Calculations on TaNiAl (Amm2) with r2SCAN yield a computed band gap Eg of 0.00 eV.
Experiment gives TaN (phase not stated) a formation enthalpy of -58.2 kcal/mol (298 K). With r2SCAN, we obtain for TaN (P-62m) a ΔHf of -1.36 eV per atom.
As measured, Ta (Im-3m) has a mean surface energy of 2.5 J/m² (solid at melting point). Calculations on the (310) surface of bcc Ta with r2SCAN yield a γ_surf of 2.75 J/m².
With r2SCAN, we obtain for MnIr2 (Cmcm) a ρ_calc of 17.58 g/cm³, an energy relative to competing phases of 109 meV/atom, a crystal binding energy relative to isolated atoms of 6.04 eV per atom and a Fermi-level density of states of 0.94 per eV per atom.
With r2SCAN, we obtain for the (112) surface of Pt5ZnP (P4/mmm) an electron work function of 5.28 eV.
With r2SCAN, we obtain for the (151) surface of MoGa2 (Cmcm) an electron work function of 4.48 eV.
Calculations on Ni5S8 (F-43m) with PBEsol yield an average volume per atom of 15.4 Å³/atom.
With PBEsol, we obtain for La16VSi11 (P-4) a total magnetic moment per atom of 0.00 Bohr magnetons per atom.